{"formula": "gas-phase reaction TiCl4 + Si(CH3)(OSiH3)3 → Ti(CH3)Cl3 + SiCl(OSiH3)3", "case": "second reactant: a molecular model of a methyl; surface modeled: a low-k organosilicate", "xc": "transition-state theory with Eckart tunneling on r2SCAN-D4//ωB97X-D3(BJ)", "remark": "not checked against measurements; another of the model's groups binds in the highest saddle, which may lie too low", "log10 k_HPL at 100 °C (k in cm³/molecule/s)": -40.7, "log10 k_HPL at 200 °C (k in cm³/molecule/s)": -35.6, "log10 k_HPL at 300 °C (k in cm³/molecule/s)": -32.2, "log10 k_HPL at 400 °C (k in cm³/molecule/s)": -29.8}
{"formula": "MoOBr₂ on the (110) surface of molybdenum", "xc": "rev-vdW-DF2", "remark": "some starts fell apart, so it may be short-lived", "change in zero-point vibrational energy (ZPVE) upon adsorption [eV]": 0.01, "net charge of the adsorbed species by Bader analysis [e]": -1.69, "adsorption-induced work function change at a coverage of one adsorbate per 1.12 nm² [eV]": -0.50, "largest harmonic frequency of the adsorbed species [cm⁻¹]": 449}
{"formula": "amorphous InGaZnO4 of low density (5.53 g/cm³)", "case": "O atom (bonded to 1 Ga and 2 Zn; 3.49 Å from the defect) at an O vacancy (charge 0; the missing O was bonded to 1 Ga and 2 Zn; nearest metals Ga at 1.4 Å, Zn at 1.8 Å, Ga at 2.9 Å, Zn at 3.1 Å and Ga at 3.8 Å)", "xc": "DFT (r2SCAN)", "remark": "such values missed their lab check; a learned potential made the glass", "¹⁷O quadrupolar coupling constant C_Q [MHz]": -5.45, "electric-field-gradient (EFG) asymmetry η": 0.87}
{"formula": "bare tungsten(110)", "case": "reaction AlMe3 → AlMe2* + Me* (AlMe3 = trimethylaluminium) at a full inhibitor layer of aniline (bound by aniline → C6H6N* + ½ H2; 2.0 per nm²), less one molecule per cell,, 1.48 nm² cell", "xc": "optB88-vdW//r2SCAN+rVV10", "remark": "not checked against measurements", "ΔETS (vs. separated reactants) [eV]": -1.67, "ΔE‡ (from the adsorbed state) [eV]": 0.17, "ΔEr for forming the adsorbed products from the non-interacting reactants [eV]": -2.23}
{"formula": "Al(C₂H₅)₃ + ScI₃ → Al(C₂H₅)₃I + ScI₂ reaction with all species adsorbed on Al/Sc-terminated Al₃Sc(111)", "xc": "harmonic transition-state theory on RPBE//rev-vdW-DF2", "log10 of the forward reaction rate per site in s⁻¹ at unit coverages and 200 °C": 0.6, "log10 of the forward reaction rate per site in s⁻¹ at unit coverages and 300 °C": 2.7, "log10 of the forward reaction rate per site in s⁻¹ at unit coverages and 400 °C": 4.3, "log10 of the reverse rate constant in s⁻¹ at 300 °C, per site at unit coverages": 9.0}
{"formula": "gold", "sg": "No. 225", "case": "substitutional Fe solute on the Au site at a coherent (111) twin boundary", "xc": "DFT (r2SCAN)", "remark": "not checked against measurements; an electronic state is unsure", "segregation energy at the site closest to the fault plane (negative = bound) [eV]": 0.046, "E_seg at the most stable site near the fault, negative for binding [eV]": 0.009}
{"formula": "wurtzite-type GaN doped with magnesium on 8.33% of the cation sites and oxygen on 8.33% of the anion sites", "case": "stress-free, one quasi-random Ga44Mg4N44O4 cell", "xc": "DFT-PBEsol", "remark": "not checked against measurements", "kt² [%]": 2.0}
{"formula": "amorphous 1:2:1 indium-gallium-zinc oxide", "case": "O atom (bonded to 2 Ga and 1 Zn; to 3 Ga and 1 Zn without the defect; 3.81 Å from the defect) at an O vacancy holding two H (charge +2; as one H on metal and a hydroxyl; the missing O was bonded to 1 Ga and 3 Zn; nearest metals Zn at 1.8 Å, Zn at 1.9 Å, Zn at 2.1 Å, Ga at 2.4 Å and In at 3.4 Å)", "xc": "HSE06 on r2SCAN geometries", "remark": "such values missed their lab check; a learned potential made the glass", "¹⁷O quadrupolar coupling constant C_Q [MHz]": -3.57}